First-principles data

| Formula | Case | Theory | Remark | Fermi contact term of the ¹¹⁹Sn hyperfine interaction [MHz] | Anisotropic part (A∥ − a)/2 of the ¹¹⁹Sn hyperfine interaction [MHz] |
|---|---|---|---|---|---|
| tetragonal rutile tin dioxide | Ir_Sn defect, charge +1, spin 1, about D2h symmetry, nucleus: Sn with 6 O at 2.06 to 2.12 Å, 3.73 Å from the atom with the most spin, mean of 4 alike | DD-PBE0 on HSE06 geometries | the isotropic part lacks core polarization | 14.0 | 0.39 |
| monoclinic hafnia | (Sn_Hf + Si_Hf) complex, charge -1, spin 1/2, about C1 symmetry, nucleus: Sn with 6 O at 2.05 to 2.44 Å, part of the defect and with the most spin | DD-PBE0 on HSE06 geometries | this charge is never the stable one; the isotropic part lacks core polarization | -21977 | -118 |